Simulation summary

With LAK on r²SCAN geometries, we obtain for a Ga atom (with a share of the trapped electrons; neighbours O at 1.84, 1.84 and 2.00 Å; nearest metal Ga at 2.42 Å; 3.32 Å from the defect) at interstitial H (charge -1; as a hydroxyl; nearest metals Zn at 2.5 Å, Ga at 2.7 Å, In at 2.9 Å, Ga at 3.3 Å and Ga at 3.6 Å) in low-density a-InGaZnO4 model with ρ = 5.24 g·cm⁻³ (remark: such values missed their lab check; a learned potential made the glass; metals trap two of the electrons, and in HSE06 such forms are almost never as stable as charge +1; includes a lasting rearrangement of the glass) a ⁷¹Ga C_Q of 26.5 MHz and an EFG asymmetry parameter η of 0.37.